Simulation summary

At the HSE06 hybrid DFT level, a Ta atom occupying a Hf lattice site in ferroelectric orthorhombic HfO2 (charge -1, spin 1, about C1 symmetry, nucleus: O with 3 Hf at 2.03 to 2.14 Å, 3.54 Å from the atom with the most spin) (remark: the electron may be partly the host's own) shows a ¹⁷O HFC principal value A_ii (lowest in magnitude) of -3.99 MHz, a ¹⁷O principal hyperfine coupling constant (middle by magnitude) of -4.11 MHz, a principal component of A(¹⁷O) with the largest absolute value of -6.93 MHz and a core correction A_1c to the ¹⁷O Fermi-contact hyperfine coupling of 0.59 MHz.
At the HSE06 hybrid DFT level, interstitial O paired with an Y atom occupying an Al lattice site in sapphire (Al2O3) (charge +2, spin 1, about C1 symmetry, nucleus: O with 1 O at 1.38 Å and 3 Al at 1.88 to 2.04 Å, 5.26 Å from the atom with the most spin) shows a ¹⁷O HFC principal value A_ii (lowest in magnitude) of 2.10 MHz, a ¹⁷O principal hyperfine coupling constant (middle by magnitude) of 3.87 MHz, a principal component of A(¹⁷O) with the largest absolute value of -13.5 MHz and a core correction A_1c to the ¹⁷O Fermi-contact hyperfine coupling of 3.42 MHz.